Crystal, Space group, Case, Method, Result
Rb3KI4, Cmmm, -, PBEsol, mean electronic relative permittivity 2.888; long-wavelength refractive index (mean over directions) 1.700
ZnAl4As4S, R3m, +1.6% biaxial strain in the (0001) plane, HSE06, calculated band gap 2.23 eV